Calculated properties

Within HSE06, Mg2HgZnSe4 (space group P-4m2) is found to have a CBM effective mass of 0.15 m₀.
MgGa5 (space group R32) was studied in PBEsol, where its cell parameter a equals 5.055 Å, its unit cell dimension c equals 14.64 Å, its density ρ equals 5.731 g/cm³ and its mean nearest-neighbour (NN) spacing equals 2.918 Å.
MgCdZn2S4 (space group I-42m) was studied in HSE06, where its calculated smallest direct gap equals 3.227 eV.
Within r2SCAN, Co2AuSi2 (space group P4/mbm) is found to have a density ρ of 10.22 g/cm³, a mean nearest-neighbour (NN) spacing of 2.397 Å, a cell parameter a of 6.738 Å, a unit cell dimension c of 2.655 Å and a mean Au-site bond distance (CN = 14) of 2.781 Å.